| formula | space group | functional | remark | result |
|---|---|---|---|---|
| Pt<sub>9</sub>FeMn<sub>2</sub> | P-3m1 | r2SCAN | - | elastic constant C13 154.7 GPa; elastic constant C33 391.9 GPa; elastic constant C44 82.04 GPa; largest spin moment on one atom 4.144 μB; Poisson's ratio (Hill average) 0.324; longitudinal speed of sound in a polycrystal 4.492 km/s |
| ordered KBr<sub>0.2</sub>I<sub>0.8</sub> | I4/mmm | PBEsol | - | elastic constant C13 3.63 GPa; elastic constant C33 30.75 GPa; elastic constant C44 3.72 GPa; Poisson's ratio (Hill average) 0.282; longitudinal speed of sound in a polycrystal 2.599 km/s; transverse speed of sound in a polycrystal 1.433 km/s |
| ordered SrS<sub>0.25</sub>Se<sub>0.75</sub> | P4/mmm | PBEsol | - | elastic constant C13 15.46 GPa; elastic constant C33 110.3 GPa; elastic constant C44 22.35 GPa; Poisson's ratio (Hill average) 0.234; longitudinal speed of sound in a polycrystal 4.450 km/s; transverse speed of sound in a polycrystal 2.622 km/s |
| RuWVTa | P4mm | PBEsol | - | elastic constant C13 172.0 GPa; elastic constant C33 457.4 GPa; elastic constant C44 90.05 GPa; Poisson's ratio (Hill average) 0.322; longitudinal speed of sound in a polycrystal 5.340 km/s; transverse speed of sound in a polycrystal 2.738 km/s |
| AlCa<sub>3</sub>O<sub>4</sub>F | I4/mcm | PBEsol | - | elastic constant C13 67.83 GPa; elastic constant C33 247.7 GPa; elastic constant C44 70.56 GPa; Poisson's ratio (Hill average) 0.243; longitudinal speed of sound in a polycrystal 7.559 km/s; transverse speed of sound in a polycrystal 4.401 km/s |
| MgCs<sub>2</sub>C<sub>2</sub>O<sub>6</sub> | R-3m | PBEsol | doubtful: it relaxed to a cell whose proportions differ from the given one's by over 8% | elastic constant C13 17.16 GPa; elastic constant C33 11.62 GPa; elastic constant C44 13.26 GPa; Poisson's ratio (Hill average) 0.238; longitudinal speed of sound in a polycrystal 3.491 km/s; transverse speed of sound in a polycrystal 2.047 km/s |
| AlFe<sub>2</sub>MoN | P4/mmm | PBEsol | - | elastic constant C13 100.4 GPa; elastic constant C33 547.3 GPa; elastic constant C44 100.9 GPa; largest spin moment on one atom 1.756 μB; Poisson's ratio (Hill average) 0.267; longitudinal speed of sound in a polycrystal 7.257 km/s |
| Al<sub>5</sub>In<sub>2</sub>Sb<sub>7</sub> | R3m | r2SCAN | - | elastic constant C13 27.02 GPa; elastic constant C33 103.0 GPa; elastic constant C44 25.56 GPa; Poisson's ratio (Hill average) 0.264; Vickers hardness (empirical estimate) 4.397 GPa; longitudinal speed of sound in a polycrystal 4.417 km/s |
| RbLi2ScAs2 | P-3m1 | PBEsol | - | elastic constant C13 18.81 GPa; elastic constant C33 50.32 GPa; elastic constant C44 18.27 GPa; Poisson's ratio (Hill average) 0.224; longitudinal speed of sound in a polycrystal 4.293 km/s; transverse speed of sound in a polycrystal 2.561 km/s |
| ordered MoSe<sub>1.5</sub>Te<sub>0.5</sub> | P-6m2 | rVV10 | - | elastic constant C13 14.23 GPa; elastic constant C33 53.96 GPa; elastic constant C44 14.21 GPa; Poisson's ratio (Hill average) 0.240 |
| MgCd<sub>6</sub>S<sub>7</sub> | R3m | r2SCAN | - | elastic constant C13 42.74 GPa; elastic constant C33 95.99 GPa; elastic constant C44 15.14 GPa; Poisson's ratio (Hill average) 0.367; longitudinal speed of sound in a polycrystal 4.370 km/s; transverse speed of sound in a polycrystal 2.000 km/s |
| RhAlTi<sub>2</sub> | P4/mmm | N12 | - | elastic constant C13 124.8 GPa; elastic constant C33 185.9 GPa; elastic constant C44 88.52 GPa; Poisson's ratio (Hill average) 0.378 |